formula	symmetry	system	measured	theory	remark	result
TaWNb2Si4Sb4	I4mm, no. 107	-	-	vdW-DF2	-	energy of formation 0.10 eV/atom
tin telluride (SnTe)	Pnma, no. 62	sheared by +5.4% between the [010] and [001] axes	unstrained SnTe (NaCl type, Fm-3m): band gap 0.18 eV (300 K)	r2SCAN+rVV10	-	calculated band gap 0.25 eV
NbMoC2	P-6	-	-	DFT (LDA)	doubtful: it includes the strain energy of another functional's geometry	energy relative to the P-62m order -4.264 meV/atom
YScCu2O4	P-3m1, no. 164	biaxial ε_∥ = -1.2%, (0001) plane	-	DFT (r2SCAN)	-	mean electron mass 0.96 m_e
BaMgPH	P4/nmm, no. 129	-	-	SevenNet-0 (machine-learned potential)	-	bulk modulus 41 GPa
CdZnTe2	Amm2	-	-	OFR2	-	volume 27.0 Å³/atom
Cu2SiS4	I-42m, no. 121	-	-	MACE-MPA-0 (machine-learned potential)	doubtful: it relaxed to a cell whose proportions differ from the given one's by over 8%	shear modulus (Hill average) 17.91 GPa; Young's modulus (Hill average) 46.72 GPa; elastic constant C11 52.00 GPa; elastic constant C12 24.75 GPa; elastic constant C13 38.12 GPa; elastic constant C33 64.30 GPa
WZnAl2	I-4m2, no. 119	-	-	BEEF-vdW	-	density of states within about 0.2 eV of the Fermi level 0.147 states/eV per atom; shear modulus (Hill average) 103.6 GPa; Young's modulus (Hill average) 251.6 GPa; elastic constant C11 256.7 GPa; elastic constant C12 124.2 GPa; elastic constant C13 68.60 GPa
Ba2UCdO6	Fm-3m	-	-	MACE-MPA-0 (machine-learned potential)	-	bulk modulus 100 GPa
InYSe2	Cmme, no. 67	-	-	SevenNet-0 (machine-learned potential)	-	volume 26.4 Å³/atom
ZrCo5	F-43m, no. 216	-	-	DFT (PBEsol)	-	bulk modulus 209 GPa
Y2GeCl2	R-3m, no. 166	-	-	vdW-DF3-opt2	doubtful: the gap is so narrow that the bands may be crossed or inverted	calculated smallest direct gap 0.485 eV
CaFeOTe	Cmcm, no. 63	-	-	DFT (PBEsol)	-	hole mass (harmonic mean over directions) 1.940 m_e; largest spin moment on one atom 3.115 μB
C4H12Br6O4Ta2	P-1, no. 2	-	-	HSE12+SOC	doubtful	hole mass (harmonic mean over directions) 5.959 m_e
C7H3ClN2O2	P-1	+2.25% biaxial strain in the (001) plane	-	r2SCAN+D3(BJ)	-	mean electron mass 8.24 m_e
Fe3PtNi2	Pmma, no. 51	-	-	DFT (PBEsol)	-	lattice constant a 3.635 Å; lattice constant b 3.625 Å; lattice constant c 10.65 Å; density 11.36 g/cm³; mean distance to the nearest neighbour 2.498 Å
In3GaAs3P	P4/mmm, no. 123	-	-	hybrid DFT (HSE06)	doubtful: it includes the strain energy of another functional's geometry	energy of formation -0.03 eV/atom
V3Ru2	P4/mmm	-	-	DFT (r2SCAN)	doubtful: it includes the strain energy of another functional's geometry	energy of formation -0.31 eV/atom
K3Cd2F7	I4/mmm, no. 139	constrained to the K3Zn2F7 lattice	-	GW (G₀W₀@HSE06)	-	calculated smallest direct gap 9.268 eV; median energy of the optical transitions 20.29 eV
Co3Cd2	P4/mmm, no. 123	-	-	DFT (r2SCAN)	-	energy of formation 0.25 eV/atom
Ru4NiCu3Al8	Amm2, no. 38	(010) plane strained biaxially by +1%, remaining dimensions unchanged	-	PET-OMat-S (machine-learned potential)	-	energy relative to the unstrained cell 2.806 meV/atom; mean in-plane stress, positive in tension 3.291 GPa
WZr2S4Se2	P-6m2, no. 187	-	-	r2SCAN+D3(BJ)	-	density of states within about 0.2 eV of the Fermi level 0.381 states/eV per atom
Zr3FeCu	Fmmm	-	-	DFT (r2SCAN)	-	lattice constant a 5.697 Å; lattice constant b 8.914 Å; lattice constant c 14.51 Å; density 7.085 g/cm³; mean distance to the nearest neighbour 2.550 Å
KSmTe2	R-3m, no. 166	-	-	MACE-MPA-0 (machine-learned potential)	-	energy of formation -1.44 eV/atom